Calculations on NbO₁₀V₃ (#4) with HSE06 hybrid DFT yield a computed band-gap energy of 3.07 eV.

Calculations on NiPt₂Si₃ (#62) with r2SCAN meta-GGA yield a computed band-gap energy of 0.00 eV.

With HSE06 hybrid DFT, we obtain for Al₁₁Ga₄Li₅N₁₀O₁₀ (#26) a computed band-gap energy of 3.95 eV.

Calculations on Li2Sc3Ti4N9 (C2/m) with HSE06 hybrid DFT yield a computed band-gap energy of 1.01 eV.

With r2SCAN meta-GGA, we obtain for Ba4MgAu5 (P21/m) a computed band-gap energy of 0.00 eV.

Calculations on Al₆Os₄SiZn (#5) with DD-r²SCANH with spin-orbit coupling yield a computed band-gap energy of 0.75 eV.

With r2SCAN meta-GGA, we obtain for Bi₄Mn₄Ni (#2) a computed band-gap energy of 0.00 eV.

With HSE06 hybrid DFT, we obtain for GaO₃Tl (#62) a computed band-gap energy of 1.68 eV.

Calculations on CsCuTe (#63) with HSE06 hybrid DFT yield a computed band-gap energy of 2.66 eV.

Calculations on As₃GeRh₆ (#187) with DFT (PBEsol) yield a computed band-gap energy of 0.00 eV.

Calculations on MgSiSe3 (Cmc21) with HSE06 hybrid DFT yield a computed band-gap energy of 2.06 eV.

Calculations on Be2Si2C3 (P-4m2) with HSE06 hybrid DFT yield a computed band-gap energy of 1.07 eV.